Calculated properties

Formula & Symmetry & Case & Method & Volume per atom [A^3/atom] \\
\hline
hexagonal Al$_3$InN$_4$ & P6$_3$mc, no. 186 & +3% equibiaxial strain in (0001) & PET-OMat-S (machine-learned potential) & 12 \\